We ran r²SCAN on 1H-CaAlSi and found that its phonon-limited resistivity at 300 K along the best direction in r2SCAN is 36.24 μΩ cm, its ratio of the highest to the lowest resistivity by direction in r2SCAN is 3.18, its phonon-limited resistivity at 77 K by Ziman's formula in r2SCAN is 9.40 μΩ cm, its rise of the phonon-limited resistivity with temperature at 300 K in r2SCAN is 0.35 % per K, its Drude lifetime of the electrons at 300 K in r2SCAN is 5.5 fs and its plasma energy in r2SCAN is 4.34 eV.
When YAl2 (Fd-3m) is calculated with r²SCAN, the phonon-limited resistivity at 300 K along the best direction in r2SCAN is 28.50 μΩ cm, the ratio of the highest to the lowest resistivity by direction in r2SCAN is 1, the phonon-limited resistivity at 77 K by Ziman's formula in r2SCAN is 3.22 μΩ cm, the rise of the phonon-limited resistivity with temperature at 300 K in r2SCAN is 0.38 % per K, the Drude lifetime of the electrons at 300 K is 12.4 fs and the plasma energy in r2SCAN is 3.72 eV.
When hexagonal Zr3Re3Si2P (P-62m) is calculated with r²SCAN, the phonon-limited resistivity at 300 K along the best direction in r2SCAN is 28.08 μΩ cm, the ratio of the highest to the lowest resistivity by direction in r2SCAN is 1.57, the phonon-limited resistivity at 77 K by Ziman's formula in r2SCAN is 4.66 μΩ cm, the rise of the phonon-limited resistivity with temperature at 300 K in r2SCAN is 0.384 % per K, the Drude lifetime of the electrons at 300 K is 30.7 fs and the plasma energy in r2SCAN is 2.07 eV.
We ran r²SCAN on orthorhombic lithium platinum hydride Li2PtH2 (Immm) and found that its phonon-limited resistivity at 300 K along the best direction in r2SCAN is 2.67 μΩ cm, its ratio of the highest to the lowest resistivity by direction in r2SCAN is 42.37, its phonon-limited resistivity at 77 K by Ziman's formula in r2SCAN is 0.71 μΩ cm, its rise of the phonon-limited resistivity with temperature at 300 K in r2SCAN is 0.45 % per K, its Drude lifetime of the electrons at 300 K is 49.5 fs and its plasma energy in r2SCAN is 4.42 eV.
We ran r²SCAN on rock-salt tin monoarsenide and found that its phonon-limited resistivity at 300 K along the best direction in r2SCAN is 9.39 μΩ cm, its ratio of the highest to the lowest resistivity by direction in r2SCAN is 1, its phonon-limited resistivity at 77 K by Ziman's formula in r2SCAN is 1.69 μΩ cm, its rise of the phonon-limited resistivity with temperature at 300 K in r2SCAN is 0.35 % per K, its Drude lifetime of the electrons at 300 K in r2SCAN is 6.7 fs and its plasma energy in r2SCAN is 8.80 eV.
We ran r²SCAN on cubic scandium aluminum oxide Sc3AlO (Pm-3m) and found that its phonon-limited resistivity at 300 K along the best direction in r2SCAN is 31.52 μΩ cm.
We ran r²SCAN on L12 LuAl3 and found that its phonon-limited resistivity at 300 K along the best direction in r2SCAN is 6.98 μΩ cm.
We ran r²SCAN on Pt4Be3 (I4/mmm) and found that its phonon-limited resistivity at 300 K along the best direction in r2SCAN is 6.02 μΩ cm, its ratio of the highest to the lowest resistivity by direction in r2SCAN is 1.6, its phonon-limited resistivity at 77 K by Ziman's formula in r2SCAN is 1.15 μΩ cm, its rise of the phonon-limited resistivity with temperature at 300 K in r2SCAN is 0.38 % per K, its Drude lifetime of the electrons at 300 K in r2SCAN is 18.7 fs and its plasma energy in r2SCAN is 6.18 eV.
When Ca2Pt2Cd (Immm) is calculated with r²SCAN, the phonon-limited resistivity at 300 K along the best direction in r2SCAN is 8.78 μΩ cm, the ratio of the highest to the lowest resistivity by direction in r2SCAN is 1.63, the phonon-limited resistivity at 77 K by Ziman's formula in r2SCAN is 2.14 μΩ cm, the rise of the phonon-limited resistivity with temperature at 300 K in r2SCAN is 0.347 % per K, the Drude lifetime of the electrons at 300 K in r2SCAN is 17.5 fs and the plasma energy in r2SCAN is 5.09 eV.
We ran r²SCAN on SrMg2Ga2 (I4/mmm) and found that its phonon-limited resistivity at 300 K along the best direction in r2SCAN is 9.91 μΩ cm, its ratio of the highest to the lowest resistivity by direction in r2SCAN is 1.87, its phonon-limited resistivity at 77 K by Ziman's formula in r2SCAN is 2.42 μΩ cm, its rise of the phonon-limited resistivity with temperature at 300 K in r2SCAN is 0.358 % per K, its Drude lifetime of the electrons at 300 K in r2SCAN is 12.8 fs and its plasma energy in r2SCAN is 5.16 eV.
We ran r²SCAN on LaAl2Ge2 (P-3m1) and found that its phonon-limited resistivity at 300 K along the best direction in r2SCAN is 17.62 μΩ cm, its ratio of the highest to the lowest resistivity by direction in r2SCAN is 6.39, its phonon-limited resistivity at 77 K by Ziman's formula in r2SCAN is 4.09 μΩ cm, its rise of the phonon-limited resistivity with temperature at 300 K in r2SCAN is 0.36 % per K, its Drude lifetime of the electrons at 300 K is 10.4 fs and its plasma energy in r2SCAN is 4.38 eV.
When cubic nickel gallium antimonide NiGaSb (F-43m) is calculated with r²SCAN, the phonon-limited resistivity at 300 K along the best direction in r2SCAN is 11.34 μΩ cm, the ratio of the highest to the lowest resistivity by direction in r2SCAN is 1, the phonon-limited resistivity at 77 K by Ziman's formula is 2.02 μΩ cm, the rise of the phonon-limited resistivity with temperature at 300 K in r2SCAN is 0.35 % per K, the Drude lifetime of the electrons at 300 K in r2SCAN is 12.5 fs and the plasma energy in r2SCAN is 5.89 eV.
We ran r²SCAN on cubic yttrium aluminum oxide Y3AlO (Pm-3m) and found that its phonon-limited resistivity at 300 K along the best direction in r2SCAN is 31.24 μΩ cm.
We ran r²SCAN on cubic Ir-Zn-Al compound Ir2ZnAl (Fm-3m) and found that its phonon-limited resistivity at 300 K along the best direction in r2SCAN is 2.67 μΩ cm, its ratio of the highest to the lowest resistivity by direction in r2SCAN is 1, its phonon-limited resistivity at 77 K by Ziman's formula in r2SCAN is 0.43 μΩ cm, its rise of the phonon-limited resistivity with temperature at 300 K in r2SCAN is 0.36 % per K, its Drude lifetime of the electrons at 300 K in r2SCAN is 36.8 fs and its plasma energy in r2SCAN is 7.06 eV.
When YCo2Si2 (I4/mmm) is calculated with r²SCAN, the phonon-limited resistivity at 300 K along the best direction in r2SCAN is 7.89 μΩ cm, the ratio of the highest to the lowest resistivity by direction in r2SCAN is 2.08, the phonon-limited resistivity at 77 K by Ziman's formula in r2SCAN is 1.20 μΩ cm, the rise of the phonon-limited resistivity with temperature at 300 K in r2SCAN is 0.40 % per K, the Drude lifetime of the electrons at 300 K in r2SCAN is 24.1 fs and the plasma energy in r2SCAN is 4.10 eV.
We ran r²SCAN on hexagonal titanium beryllium silicide TiBeSi (P63/mmc) and found that its phonon-limited resistivity at 300 K along the best direction in r2SCAN is 10.58 μΩ cm, its ratio of the highest to the lowest resistivity by direction in r2SCAN is 1.42, its phonon-limited resistivity at 77 K by Ziman's formula is 0.97 μΩ cm, its rise of the phonon-limited resistivity with temperature at 300 K in r2SCAN is 0.44 % per K, its Drude lifetime of the electrons at 300 K in r2SCAN is 32.7 fs and its plasma energy in r2SCAN is 3.37 eV.
We ran r²SCAN on cubic lithium rhodium silicide Li2RhSi (F-43m) and found that its phonon-limited resistivity at 300 K along the best direction in r2SCAN is 10.93 μΩ cm, its ratio of the highest to the lowest resistivity by direction in r2SCAN is 1, its phonon-limited resistivity at 77 K by Ziman's formula in r2SCAN is 1.56 μΩ cm, its rise of the phonon-limited resistivity with temperature at 300 K in r2SCAN is 0.38 % per K, its Drude lifetime of the electrons at 300 K in r2SCAN is 8.6 fs and its plasma energy in r2SCAN is 7.22 eV.
When hexagonal Na-Hg compound NaHg2 (P6/mmm) is calculated with r²SCAN, the phonon-limited resistivity at 300 K along the best direction in r2SCAN is 19.74 μΩ cm.
We ran r²SCAN on Ni3Be2Si2 (R-3m) and found that its phonon-limited resistivity at 300 K along the best direction in r2SCAN is 6.93 μΩ cm, its ratio of the highest to the lowest resistivity by direction in r2SCAN is 1.08, its phonon-limited resistivity at 77 K by Ziman's formula in r2SCAN is 0.59 μΩ cm, its rise of the phonon-limited resistivity with temperature at 300 K is 0.43 % per K, its Drude lifetime of the electrons at 300 K in r2SCAN is 21.5 fs and its plasma energy in r2SCAN is 5.59 eV.
When Nb3Re (Fm-3m) is calculated with r²SCAN, the phonon-limited resistivity at 300 K along the best direction in r2SCAN is 6.54 μΩ cm, the ratio of the highest to the lowest resistivity by direction in r2SCAN is 1, the phonon-limited resistivity at 77 K by Ziman's formula is 0.82 μΩ cm, the rise of the phonon-limited resistivity with temperature at 300 K in r2SCAN is 0.37 % per K, the Drude lifetime of the electrons at 300 K in r2SCAN is 12.3 fs and the plasma energy in r2SCAN is 7.82 eV.
We ran r²SCAN on hexagonal magnesium beryllium silicide MgBeSi (P63/mmc) and found that its phonon-limited resistivity at 300 K along the best direction in r2SCAN is 17.72 μΩ cm, its ratio of the highest to the lowest resistivity by direction in r2SCAN is 1.91, its phonon-limited resistivity at 77 K by Ziman's formula in r2SCAN is 2.69 μΩ cm, its rise of the phonon-limited resistivity with temperature at 300 K in r2SCAN is 0.418 % per K, its Drude lifetime of the electrons at 300 K in r2SCAN is 17.5 fs and its plasma energy in r2SCAN is 3.28 eV.
We ran r²SCAN on tetragonal HfGeS (P4/nmm) and found that its phonon-limited resistivity at 300 K along the best direction in r2SCAN is 14.84 μΩ cm, its ratio of the highest to the lowest resistivity by direction in r2SCAN is 10.75, its phonon-limited resistivity at 77 K by Ziman's formula in r2SCAN is 2.83 μΩ cm, its rise of the phonon-limited resistivity with temperature at 300 K in r2SCAN is 0.37 % per K, its Drude lifetime of the electrons at 300 K in r2SCAN is 24.0 fs and its plasma energy in r2SCAN is 3.10 eV.
When TiBeC (P63/mmc) is calculated with r²SCAN, the phonon-limited resistivity at 300 K along the best direction in r2SCAN is 9.68 μΩ cm, the ratio of the highest to the lowest resistivity by direction in r2SCAN is 1.22, the phonon-limited resistivity at 77 K by Ziman's formula in r2SCAN is 0.39 μΩ cm, the rise of the phonon-limited resistivity with temperature at 300 K in r2SCAN is 0.49 % per K, the Drude lifetime of the electrons at 300 K is 34.9 fs and the plasma energy in r2SCAN is 3.69 eV.
We ran r²SCAN on half-Heusler MgNiSb (F-43m) and found that its phonon-limited resistivity at 300 K along the best direction in r2SCAN is 8.63 μΩ cm, its ratio of the highest to the lowest resistivity by direction in r2SCAN is 1, its phonon-limited resistivity at 77 K by Ziman's formula is 1.24 μΩ cm, its rise of the phonon-limited resistivity with temperature at 300 K in r2SCAN is 0.37 % per K, its Drude lifetime of the electrons at 300 K in r2SCAN is 16.3 fs and its plasma energy in r2SCAN is 5.89 eV.
When orthorhombic Ba-In compound BaIn2 (Imma) is calculated with r²SCAN, the phonon-limited resistivity at 300 K along the best direction in r2SCAN is 30.07 μΩ cm, the ratio of the highest to the lowest resistivity by direction in r2SCAN is 2.26, the phonon-limited resistivity at 77 K by Ziman's formula is 9.42 μΩ cm, the rise of the phonon-limited resistivity with temperature at 300 K in r2SCAN is 0.34 % per K, the Drude lifetime of the electrons at 300 K in r2SCAN is 23.0 fs and the plasma energy in r2SCAN is 2.19 eV.
We ran r²SCAN on hexagonal K-Ba-Cu compound K3Ba2Cu2 (P-6m2) and found that its phonon-limited resistivity at 300 K along the best direction in r2SCAN is 16.66 μΩ cm, its ratio of the highest to the lowest resistivity by direction in r2SCAN is 1.74, its phonon-limited resistivity at 77 K by Ziman's formula in r2SCAN is 4.29 μΩ cm, its rise of the phonon-limited resistivity with temperature at 300 K in r2SCAN is 0.34 % per K, its Drude lifetime of the electrons at 300 K in r2SCAN is 25.1 fs and its plasma energy in r2SCAN is 3.17 eV.
We ran r²SCAN on hexagonal Sc2AsSe (P63/mmc) and found that its phonon-limited resistivity at 300 K along the best direction in r2SCAN is 20.15 μΩ cm, its ratio of the highest to the lowest resistivity by direction in r2SCAN is 3.8, its phonon-limited resistivity at 77 K by Ziman's formula in r2SCAN is 3.00 μΩ cm, its rise of the phonon-limited resistivity with temperature at 300 K in r2SCAN is 0.38 % per K, its Drude lifetime of the electrons at 300 K in r2SCAN is 14.0 fs and its plasma energy in r2SCAN is 3.61 eV.
We ran r²SCAN on hexagonal Zr-Re compound Zr4Re3 (P6/mmm) and found that its phonon-limited resistivity at 300 K along the best direction in r2SCAN is 30.60 μΩ cm.
When tetragonal lanthanum ruthenium silicide LaRu2Si2 (I4/mmm) is calculated with r²SCAN, the phonon-limited resistivity at 300 K along the best direction in r2SCAN is 10.09 μΩ cm, the ratio of the highest to the lowest resistivity by direction in r2SCAN is 2.46, the phonon-limited resistivity at 77 K by Ziman's formula in r2SCAN is 2.39 μΩ cm, the rise of the phonon-limited resistivity with temperature at 300 K in r2SCAN is 0.38 % per K, the Drude lifetime of the electrons at 300 K is 16.7 fs and the plasma energy in r2SCAN is 4.19 eV.
When cubic Ti-Tc-Rh compound Ti2TcRh (Fm-3m) is calculated with r²SCAN, the phonon-limited resistivity at 300 K along the best direction in r2SCAN is 8.94 μΩ cm, the ratio of the highest to the lowest resistivity by direction in r2SCAN is 1, the phonon-limited resistivity at 77 K by Ziman's formula in r2SCAN is 0.85 μΩ cm, the rise of the phonon-limited resistivity with temperature at 300 K in r2SCAN is 0.393 % per K, the Drude lifetime of the electrons at 300 K in r2SCAN is 36.0 fs and the plasma energy in r2SCAN is 3.90 eV.
We ran r²SCAN on tetragonal lanthanum nickel silicide LaNi2Si2 (I4/mmm) and found that its phonon-limited resistivity at 300 K along the best direction in r2SCAN is 19.12 μΩ cm, its ratio of the highest to the lowest resistivity by direction in r2SCAN is 1.72, its phonon-limited resistivity at 77 K by Ziman's formula is 4.40 μΩ cm, its rise of the phonon-limited resistivity with temperature at 300 K in r2SCAN is 0.36 % per K, its Drude lifetime of the electrons at 300 K in r2SCAN is 8.6 fs and its plasma energy in r2SCAN is 4.64 eV.
We ran r²SCAN on trigonal Hf-Zn-Al compound HfZnAl2 (P3121) and found that its phonon-limited resistivity at 300 K along the best direction in r2SCAN is 7.78 μΩ cm, its ratio of the highest to the lowest resistivity by direction in r2SCAN is 1, its phonon-limited resistivity at 77 K by Ziman's formula in r2SCAN is 0.97 μΩ cm, its rise of the phonon-limited resistivity with temperature at 300 K in r2SCAN is 0.383 % per K, its Drude lifetime of the electrons at 300 K in r2SCAN is 22.6 fs and its plasma energy in r2SCAN is 5.27 eV.